{"compound": "single Co atom on free-standing graphene with a V_C monovacancy, 6% biaxial tensile strain", "system": "adsorption geometry, 71-atom sheet under periodic boundary conditions", "method": "r²SCAN+rVV10", "adatom-side work function [eV]": 4.60}